Simulation summary

Formula; Symmetry; System; Theory; Remark; Result
amorphous SiO2 with 4.1 OH per nm²; -; "reaction O-H* + O-Al(acac)2* → (O)2Al(acac)* + Hacac (later ligand exchange; following O-H* + Al(acac)3 → O-Al(acac)2* + Hacac; the grafted Al is bonded to one O of the surface), 1.45 nm² cell"; HSE06-D3(BJ)//r2SCAN+rVV10; "r2SCAN+rVV10 missed its lab check on barriers; may be largely strain; one patch of a glass that a learned potential made"; "energy barrier 1.39 eV; reverse barrier height measured from the adsorbed product state 0.26 eV; overall barrier height including desorption, max(Ej − Ei) over all states i and later states j 1.85 eV"
β-Si3N4(0001) with 6.0 NH2 and 6.0 NH per nm²; -; "band of the wag of NH2 bonded to Mo (one mode per cell) at the reacting site after the step N-MoCl4* + NH3 → N-MoCl3(NH2)* + HCl (earlier: MoCl5 binds at N-H and loses Cl as HCl; one surface proton had also moved), 1.5 nm² cell"; rev-vdW-DF2; "not checked against measurements; the product may have lower forms; less sure, as it couples to atoms that were held"; integrated IR absorption intensity per cell, polarised along the surface normal 11 km/mol
amorphous ternary oxide containing gallium and zinc in a mole ratio of 1 to 1; -; O atom (neighbours Ga at 1.91 Å (which has 4 O), Ga at 1.92 Å (4 O), Zn at 1.98 Å (4 O), Zn at 2.25 Å (4 O)), non-defective cell, melt-quench realization 2, spectrum broadened by 1 eV, photon energies calibrated using the experimental ZnO peak; LAK with a full core hole on r2SCAN geometries; "such values missed their lab check; a learned potential made the glass"; "O K-edge absorption onset at a cross section of 0.25 Mb 533.05 eV; intensity-weighted mean energy of the O K-edge absorption (528–548 eV) 538.57 eV; energy position of peak 1 of 2 in the O K-edge X-ray absorption near-edge structure 534.9 eV; O K-edge XAS peak position (peak 2 of 2) 546.5 eV"
AlN(10-10), with one NH2 on each top Al and one H on each top N; -; band of the rock of NH2 bonded to Al and Hf (one mode per cell) at the reacting site after the step N-H* + HfCl4 → N-HfCl3* + HCl, 0.9 nm² cell; DFT-PBEsol; "the product may have lower forms; less sure, as it couples to atoms that were held"; harmonic vibrational frequency 566 1/cm
fluorinated monoclinic HfO2(001), with 7.6 bridging F per nm², then modified (added HF: 5.7 per nm²); -; recoil ejection of H2O from the surface, COM kick to H2O along the outward normal, E_recoil = 1.552 eV, 1 O-Hf bond to slab, group's O at depth 0.31 Å from topmost atom, A_cell = 1.06 nm², T = 0 K, one run; r2SCAN molecular dynamics; may be off, as the trajectory didn't conserve energy well; "Δz(H2O, t = 13.3 fs) 0.51 Å; Δz(H2O, t = 29.8 fs) 1.02 Å; Δz(H2O, t = 50.8 fs) 1.53 Å; Δz(H2O, t = 73.3 fs) 2.01 Å; Δz(H2O, t = 100.3 fs) 2.50 Å; Δz(H2O, t = 130.3 fs) 3.00 Å"
a single Cr adatom on Au(100); -; -; r2SCAN+rVV10; -; "d_min(adatom–Au) at the saddle point of the lowest-energy hopping path 2.57 Å; height above the topmost atom of the clean surface at the saddle point of the lowest-barrier hop 1.98 Å; net atomic charge from Bader analysis at the saddle of the easiest hop 0.72 e; magnitude of the adatom's Hirshfeld spin moment at the transition state of the lowest-barrier hop 4.63 Bohr magnetons"
NbSi2; P6222, hexagonal; oxygen interstitial migration, along the fastest diffusion direction, in the (001) plane; r2SCAN + harmonic transition-state theory; "not checked against measurements; reaching this path from the most stable site may cost more"; "common logarithm of the diffusion constant in m² s⁻¹ at 100 °C -14.3; common logarithm of the diffusion constant in m² s⁻¹ at 400 °C -11.0; common logarithm of the diffusion constant in m² s⁻¹ at 800 °C -9.4; Arrhenius activation energy Ea of diffusion at 400 °C 0.56 eV; log10 of the diffusion pre-exponential factor D0 (m²/s) at 400 °C -6.9"
4H-SiC; -; V_Si–Ge_Si complex, at two h-type Si lattice sites, spin moment 3 μB in the -1 charge state and 2 μB in the -2 charge state, the -2 state being metastable rather than the lowest-energy form; DFT-r2SCAN; "the spin is unsure; the pair isn't bound at some charges"; "mass-weighted atomic displacement between the relaxed -1 and -2 charge states 0.73 amu^½ Å; maximum ionic displacement between the -1 and -2 charge states 0.06 Å"
a-InGaZnO (In:Ga:Zn = 1:4:1); -; "O atom (bonded to 3 Ga; 2.73 Å from the defect) at an O vacancy (charge +2; the missing O was bonded to 1 In and 3 Ga; nearest metals Ga at 2.1 Å, Ga at 2.2 Å, Ga at 2.3 Å, In at 2.5 Å and Ga at 3.1 Å)"; DFT-r2SCAN; "not checked against measurements; a learned potential made the glass; includes a lasting rearrangement of the glass; without the cell's charged background, about 0.2 eV higher per unit of positive charge; with the core hole its sign may differ"; "O 1s binding energy shift in the initial-state approximation, relative to the O mean in the pristine film 0.89 eV; initial-state O 1s core-level shift (CLS) from the same atom's binding energy in the pristine structure 0.58 eV"
bare Si(001) slab with the (2×1) reconstruction; -; band of the Si-H stretch of SiH2 bonded to Cl and Ge (2 modes per cell) at the reacting site after the step SiH3Cl(g) → SiH2Cl* + H* (at the two atoms of one dimer (bare Si and bare Ge)), cell covering 2.4 square nanometres; r2SCAN+rVV10; the product may have lower forms; "d_avg of the bonds involved in the stretching mode 1.482 Å; bond-parallel Cartesian force constant k∥ between the two bonded atoms 17.0 eV/Å²"
wurtzite Al0.67Sc0.33N with 4.17% Ca and 4.17% Hf on the cation sublattice; -; fully relaxed Al28Sc16Hf2Ca2N48 supercell, one special quasi-random structure; r2SCAN+rVV10; -; "effective coordination number around Ca 4.0; average bond length of Ca 2.255 Å; effective coordination number around N 3.7; average bond length of N 1.965 Å"
O vacancy binding two H atoms in amorphous Ga-Zn-O (Ga:Zn = 1:5); -; -; DFT-r2SCAN; "a learned potential made the glass; not checked against measurements; the RPA puts such levels lower in energy"; "standard deviation of the (+2/0) charge transition level over sites 0.29 eV; site-to-site standard deviation of the +2/0 thermodynamic transition level, allowing any energy-lowering hop in each charge state 0.28 eV"